Al replacing Si at the Σ11 (113)[11̄0] STGB in fluorite-structure CoSi₂, most favorable segregation site, 1 solute per 0.94 nm² by r2SCAN => r_min(Al–Co) measured from the solute 2.41 angstrom, r_min(Al–Si) measured from the solute 2.54 angstrom, Voronoi volume V_V of solute Al 14.7 Å^3